monoclinic GeTl$_2$S$_4$ (space group C2/m, No. 12)
functional: r²SCAN
mean distance between the thallium site and the 6 closest atoms: 2.794 Å